r2SCAN on HSE06 geometries run on zinc blende gallium arsenide, Zr_Ga, charge 0, spin 1/2, about D2 symmetry, nucleus: As with 4 Ga at 2.44 to 2.45 Å, 6.22 Å from the atom with the most spin, mean of 4 alike (remark: another electronic state than HSE06's) finished: quadrupole coupling constant e²qQ/h of ⁷⁵As = -5.93 MHz, spin-up minus spin-down electron count in the atom's Voronoi cell = 0.005 electrons